Computed values

Within r2SCAN+U, ZnMnTeO6 (space group P-31c) (remark: without LO-TO splitting) is found to have a highest Γ-point phonon frequency of 723 cm^-1.